Interstitial P diffusion in zinc-blende SiC (path: the lowest for long-range travel, charge +1) was studied in PBEsol (remark: a change of spin could lower the barrier; a rival form or path lies close; not checked against measurements), where its lowest eigenvalue of the saddle-point elastic dipole tensor relative to the orientation-averaged ground state (positive for lattice expansion) equals -17.1 eV, its second-largest eigenvalue of the migration dipole tensor P_sad − ⟨Pgs⟩, ground state averaged over its orientations, positive sign for dilation equals -11.0 eV and its largest principal value of the saddle-point elastic dipole tensor relative to the orientationally averaged ground-state dipole tensor (positive for lattice expansion) equals 5.1 eV.